First-principles data

Task: estimate the SevenNet-l3i5+D3(BJ) (machine-learned potential) result for PdScP (F$\bar{4}$3m).
Answer: elastic tensor component C$_{11}$ 95.40 GPa, elastic tensor component C$_{12}$ 127.3 GPa and elastic tensor component C$_{44}$ 12.87 GPa

Q: What does MACE-MPA-0 (machine-learned potential) give for In$_2$Sr$_2$O$_5$ (P4/mmm)?
A: The elastic tensor component C$_{11}$ is 143.8 GPa, the elastic tensor component C$_{12}$ is 153.7 GPa, the elastic tensor component C$_{13}$ is 52.63 GPa, the elastic tensor component C$_{33}$ is 136.8 GPa and the elastic tensor component C$_{44}$ is 27.47 GPa.